DFT results

* Sc-Ir-Rh-Ga compound ScIrRhGa [F-43m, cubic]: hybrid DFT (HSE06) cell volume per atom 14.8 A^3/atom
* Mg2Cd3S4Se [Imm2], +0.75% biaxial strain in the (001) plane: r2SCAN-L E(ε) − E(0) 0.356 meV per atom, avg. in-plane stress (+ = tension) 0.322 GPa
* N4Nb3O4Ta [Cm, monoclinic]: PBE0 calculated electronic band gap 3.59 eV
* Hg4SSeTe2 [P-42m]: TPSS (remark: doubtful: it includes the strain energy of another functional's geometry) formation energy per atom -0.11 eV per atom
* Nb-Mo-Ir compound NbMo5Ir2 [P-4m2, tetragonal]: rVV10 (remark: doubtful: it includes the strain energy of another functional's geometry) formation energy per atom -0.11 eV per atom
* CdIn4P4S [R3m, rhombohedral]: DFT (LDA) (remark: doubtful: it includes the strain energy of another functional's geometry) formation energy per atom -0.29 eV per atom
* hafnium zirconium nickel boride (HfZrNi4B4) [Cmmm, orthorhombic]: DFT (r2SCAN) mean Zr–neighbor distance (16 nearest neighbors) 2.673 Å
* La-Pt-Mg compound La2Pt2Mg [C2/m, monoclinic]: PET-MAD-S 1.6 (machine-learned potential) cell volume per atom 23.9 A^3/atom